DFT results

formula & system & theory & remark & log10(θ) at adsorption-desorption equilibrium for the intact molecule, 250 °C, reactions ignored \\
\hline
amorphous HfO₂ with 6.7 OH/nm² & tetrakis(dimethylamido)hafnium adsorbed on a full inhibitor layer of butyl(dimethylamino)dimethylsilane (bound by SiMe2(nBu)(NMe2) + H* → SiC6H15* + C2H7N; 2.5 per nm²), less one molecule per cell,, A = 1.19 nm², P = 10 Pa & transition-state theory on rev-vdW-DF2//r²SCAN+rVV10 & not checked against measurements; one patch of a glass that a learned potential made; with estimated vibrations & -16.3 \\
TiN(111), with a full layer of O in the places of the next N, and H on one O in three, carrying the product of O-H* + Ru(acac)2(CO)2 → O-Ru(acac)(CO)2* + Hacac & H2 adsorbed, A = 1.62 nm², P = 10 Pa & transition-state theory on rev-vdW-DF2//r²SCAN+rVV10 & not checked against measurements; the precursor's own reaction is doubtful & -7.8 \\
bare W(110) surface & H2O adsorbed on a full inhibitor layer of octylphosphonic acid (bound by OctPO3H2 → PC8H18O3* + ½ H2; 5.4 per nm²), A = 1.48 nm², P = 10 Pa & transition-state theory on optB88-vdW//r²SCAN+rVV10 & r2SCAN+rVV10 missed its lab check on layers' densities and losses & -9.3 \\
bare Cu(111) surface & (cyclopentadienyl)trimethoxohafnium adsorbed on a full inhibitor layer of acetic acid (bound by AcOH → C2H3O2* + ½ H2; 6.7 per nm²), less one molecule per cell,, A = 1.48 nm², P = 10 Pa & transition-state theory on optB88-vdW//r²SCAN+rVV10 & not checked against measurements; with estimated vibrations & -6.3 \\
amorphous SiO₂ surface with a Si-CH₃ density of 4.1 nm⁻² & bis(cyclopentadienyl)ruthenium adsorbed, A = 1.45 nm², P = 10 Pa & transition-state theory on ωB97M-V//r²SCAN+rVV10 & not checked against measurements; one patch of a glass that a learned potential made; the slab may have a lower form & -7.2 \\
bare Ru(0001) surface & H2O adsorbed on a full inhibitor layer of pivalic acid (bound by tBuCOOH → C5H9O2* + ½ H2; 3.8 per nm²), A = 1.57 nm², P = 10 Pa & transition-state theory on rev-vdW-DF2//r²SCAN+rVV10 & r2SCAN+rVV10 missed its lab check on layers' densities and losses & -4.3 \\
β-Si3N4(0001) with 6.0 OH and 6.0 NH per nm², carrying the product of O-H* + Mo(NtBu)2(NMe2)2 → O-Mo(NtBu)2(NMe2)* + HNMe2 & H2 adsorbed, A = 1.50 nm², P = 10 Pa & transition-state theory on r²SCAN+rVV10 & not checked against measurements; the precursor's own reaction is doubtful; the slab has a lower form & -7.9 \\